formula & system & theory & total dipole moment [D] & smallest harmonic vibrational wavenumber ν̃_min [cm⁻¹] & average length of the Re–O bonds [angstrom] & average length of the Re–C bonds [angstrom] \\
\hline
gaseous Re(Et)O3 & from the solid, SG P21/c, 4 formula units in the primitive cell & rev-vdW-DF2 & 3.69 & 77 & 1.727 & 2.083 \\